crystal; space group; system; functional; remark; result
TaSi₂C₃; #156; +2% axial strain along [0001] at fixed cross-section; DFT (r2SCAN); -; lowest optical phonon at the zone centre (negative if imaginary) 99.29 cm⁻¹
Ag₃Co; #139; -; EAM (force field); not the ground state; "shear modulus (Hill average) 43.90 GPa; Young's modulus (Hill average) 118.0 GPa; elastic constant C11 156.5 GPa; elastic constant C12 113.1 GPa; elastic constant C13 108.4 GPa; elastic constant C33 160.8 GPa"